Formula  Space group  Functional  Result
rhombohedral HfYbP2  R-3m  r²SCAN  electric field gradient (EFG) V_zz at hafnium nuclei -4.33 ×10²¹ V/m²; η_Q(Hf) 0.00; Hf quadrupolar coupling magnitude 353 MHz; highest ν_NQR(Hf) 75.6 MHz; electric field gradient (EFG) V_zz at phosphorus nuclei -0.31 ×10²¹ V/m²; η_Q(P) 0.00
BaSr3Si2  Pmc21  r²SCAN  electric field gradient (EFG) V_zz at barium nuclei 6.30 ×10²¹ V/m²; η_Q(Ba) 0.34; Ba quadrupolar coupling magnitude 36.0 MHz; highest ν_NQR(Ba) 18.3 MHz
monoclinic CdTiP2O8  C2/m  r²SCAN  electric field gradient (EFG) V_zz at phosphorus nuclei -2.72 ×10²¹ V/m²; η_Q(P) 0.22
CaCm2Te4  P2/m  r²SCAN+rVV10  electric field gradient (EFG) V_zz at calcium nuclei -1.02 ×10²¹ V/m²; η_Q(Ca) 0.09; Ca quadrupolar coupling magnitude 1.00 MHz; highest ν_NQR(Ca) 0.215 MHz